First-principles data

PET-MAD-S 1.6+D3(BJ) (machine-learned potential) run on ordered In0.75Al0.25N (space group #12), uniaxial strain ε = +1% along [010] finished: mean atomic volume = 11.5 A^3/atom